DFT results

Si0.5Ge0.5(100)-(2×1), with one Cl on each dimer atom, after adsorbing 19.6 O per nm², removal of one surface atom as GeO(g), 1.23 nm² cell by rev-vdW-DF2//r2SCAN+rVV10 (remark: not checked against measurements; a rebuilt layer, which a real surface needn't reach; an upper bound; one random arrangement of the alloy) → removal energy (at the easiest site found, with any ligands taken from the surface) 2.53 eV
H-passivated Si(110) slab, one H per top Si atom, with 0.8 HF per square nanometre adsorbed on it, removal of one surface atom as SiHF(g), 1.25 nm^2 surface supercell by RPBE//r2SCAN+rVV10 (remark: not checked against measurements; a rebuilt layer, which a real surface needn't reach; an upper bound) → removal energy (at the easiest site found, with any ligands taken from the surface) 3.55 eV
initially bare Mo(110), after adsorbing 7.2 Cl per nm², removal of one surface atom as MoCl5(g), 0.84 nm² cell by r2SCAN+rVV10 (remark: not checked against measurements; an upper bound) → removal energy (at the easiest site found, with any ligands taken from the surface) 11.64 eV
initially bare Ru(0001), after adsorbing 5.3 Br per nm², removal of one surface atom as Ru(g), 0.76 nm² cell by rev-vdW-DF2//r2SCAN+rVV10 (remark: not checked against measurements; an upper bound) → removal energy (at the easiest site found, with any ligands taken from the surface) 8.62 eV
O adsorbed on clean NiAl(110), coverage 1.1 nm⁻², removal of one surface atom as AlO(g), 0.92 nm^2 surface supercell by RPBE//r2SCAN+rVV10 (remark: not checked against measurements; an upper bound) → removal energy (at the easiest site found, with any ligands taken from the surface) 5.52 eV
rearranged form of bare C54-TiSi2(001), after adsorbing 3.8 H per nm², removal of one surface atom as Ti(g), 1.57 nm^2 surface supercell by rev-vdW-DF2//r2SCAN+rVV10 (remark: not checked against measurements; an upper bound) → removal energy (at the easiest site found, with any ligands taken from the surface) 6.76 eV
rearranged form of bare β-Ga2O3(010), after replacing 5.1 O per nm² by 2 F each, removal of one surface atom as GaF3(g), 1.37 nm² cell by r2SCAN+rVV10 (remark: not checked against measurements; a rebuilt layer, which a real surface needn't reach; an upper bound) → removal energy (at the easiest site found, with any ligands taken from the surface) 5.07 eV
initially bare Al(110), after adsorbing 1.1 O per nm², removal of one surface atom as Al(g), 0.90 nm² cell by rev-vdW-DF2//r2SCAN+rVV10 (remark: not checked against measurements; an upper bound) → removal energy (at the easiest site found, with any ligands taken from the surface) 3.68 eV
initially unpassivated, dimerized diamond (100) in the symmetric (2×1) structure, after adsorbing 19.8 fluorine atoms per nm², removal of one surface atom as CF4(g), 1.01 nm^2 surface supercell by RPBE//r2SCAN+rVV10 (remark: not checked against measurements; a rebuilt layer, which a real surface needn't reach; an upper bound; r2SCAN+rVV10's magnetism here may be an artefact; this coverage is unstable against its neighbours, or a lower structure was missed) → removal energy (at the easiest site found, with any ligands taken from the surface) -2.26 eV
hydroxylated monoclinic HfO2(-111) (2.3 terminal + 2.3 bridging OH nm⁻²) after adsorbing 1.5 HCl nm⁻², removal of one surface atom as H2O(g), 1.31 nm^2 surface supercell by RPBE//r2SCAN+rVV10 (remark: not checked against measurements; an upper bound) → removal energy (at the easiest site found, with any ligands taken from the surface) 0.73 eV
initially unpassivated, dimerized germanium (100) in the buckled p(2×2) structure, after taking up 4.7 HF per nm² by adsorption, removal of one surface atom as GeF2(g), 1.28 nm^2 surface supercell by HSE06//r2SCAN+rVV10 (remark: not checked against measurements; a rebuilt layer, which a real surface needn't reach; an upper bound) → removal energy (at the easiest site found, with any ligands taken from the surface) 1.79 eV
hydroxylated α-quartz SiO2(0001) (9.7 geminal silanols/nm²) after adsorption of 1.4 HCl/nm², removal of one surface atom as H2O(g), 1.44 nm^2 surface supercell by RPBE//r2SCAN+rVV10 (remark: not checked against measurements; an upper bound) → removal energy (at the easiest site found, with any ligands taken from the surface) 0.53 eV
rearranged OH-terminated amorphous Al2O3 after adsorption of 7.2 HCl/nm², removal of one surface atom as H2O(g), 1.11 nm^2 surface supercell by rev-vdW-DF2//r2SCAN+rVV10 (remark: not checked against measurements; a rebuilt layer, which a real surface needn't reach; an upper bound; one patch of a glass that a learned potential made) → removal energy (at the easiest site found, with any ligands taken from the surface) 1.06 eV
initially clean AlN(10-10) with 6.5 adsorbed HCl molecules per nm², removal of one surface atom as NH3(g), 0.93 nm^2 surface supercell by rev-vdW-DF2//r2SCAN+rVV10 (remark: not checked against measurements; an upper bound) → removal energy (at the easiest site found, with any ligands taken from the surface) 4.43 eV
Cu(111) surface carrying 13.7 adsorbed nitrogen atoms per nm², with no termination before adsorption, removal of one surface atom as Cu(g), 0.66 nm^2 surface supercell by RPBE//r2SCAN+rVV10 (remark: not checked against measurements; a rebuilt layer, which a real surface needn't reach; an upper bound) → removal energy (at the easiest site found, with any ligands taken from the surface) 2.78 eV
initially clean InP(110) with 2.0 adsorbed HF molecules per nm², removal of one surface atom as InF3(g), 1.47 nm^2 surface supercell by RPBE//r2SCAN+rVV10 (remark: not checked against measurements; a rebuilt layer, which a real surface needn't reach; an upper bound) → removal energy (at the easiest site found, with any ligands taken from the surface) 2.98 eV
Br adsorbed on clean RuAl(110), coverage 8.0 nm⁻², removal of one surface atom as AlBr3(g), 1.00 nm^2 surface supercell by rev-vdW-DF2//r2SCAN+rVV10 (remark: not checked against measurements; an upper bound; r2SCAN+rVV10's magnetism here may be an artefact) → removal energy (at the easiest site found, with any ligands taken from the surface) 4.08 eV
hydroxylated monoclinic ZrO2 (-111) surface with 4.5 bridging OH/nm², after uptake of 6.0 HCl/nm², removal of one surface atom as ZrCl4(g), 1.33 nm^2 surface supercell by HSE06//r2SCAN+rVV10 (remark: not checked against measurements; a rebuilt layer, which a real surface needn't reach; an upper bound) → removal energy (at the easiest site found, with any ligands taken from the surface) 4.01 eV
Au(100) surface carrying 0.7 adsorbed bromine atoms per nm², with no termination before adsorption, removal of one surface atom as AuBr(g), 1.34 nm^2 surface supercell by r2SCAN+rVV10 (remark: not checked against measurements; an upper bound) → removal energy (at the easiest site found, with any ligands taken from the surface) 4.02 eV
TiN(100), starting from the clean surface, with 2.8 N per nm² each exchanged for 3 Cl, removal of one surface atom as TiCl4(g), 0.71 nm^2 surface supercell by r2SCAN+rVV10 (remark: not checked against measurements; a rebuilt layer, which a real surface needn't reach; an upper bound) → removal energy (at the easiest site found, with any ligands taken from the surface) 3.45 eV
F/ML-MoS2 at 1.4 F per nm², removal of one surface atom as SF2(g), 1.40 nm^2 surface supercell by RPBE//r2SCAN+rVV10 (remark: not checked against measurements; an upper bound) → removal energy (at the easiest site found, with any ligands taken from the surface) 0.52 eV
Cl-adsorbed NiSi(010) (14.2 atoms/nm² on the bare surface, Pnma setting with b shortest), removal of one surface atom as NiCl2(g), 1.13 nm^2 surface supercell by rev-vdW-DF2//r2SCAN+rVV10 (remark: not checked against measurements; a rebuilt layer, which a real surface needn't reach; an upper bound; the starting surface has a lower form) → removal energy (at the easiest site found, with any ligands taken from the surface) 3.28 eV
Ni(111) surface carrying 9.6 adsorbed chlorine atoms per nm², with no termination before adsorption, removal of one surface atom as Ni(g), 0.62 nm^2 surface supercell by RPBE//r2SCAN+rVV10 (remark: not checked against measurements; an upper bound; its electronic state is in doubt) → removal energy (at the easiest site found, with any ligands taken from the surface) 4.14 eV
surface-hydroxylated (111)-oriented MgO with 13.1 OH/nm² in bridging positions, modified by adsorption of 2.2 HF/nm², removal of one surface atom as MgF2(g), 0.92 nm^2 surface supercell by RPBE//r2SCAN+rVV10 (remark: not checked against measurements; a rebuilt layer, which a real surface needn't reach; an upper bound) → removal energy (at the easiest site found, with any ligands taken from the surface) 5.18 eV